Calculated properties

We ran r²SCAN on interstitial Ga in TiGeSi [C2/c] and found that its volume occupied by a single inserted Ga atom is 23.5 Å^3 and its Δμ_tot of the cell upon incorporation of a single Ga atom is 0.00 μB.

We ran r2SCAN+rVV10 on interstitial Ga in Cd4SeS3 [Pmn21] and found that its volume occupied by a single inserted Ga atom is 21.9 Å^3 and its Δμ_tot of the cell upon incorporation of a single Ga atom is 0.00 μB.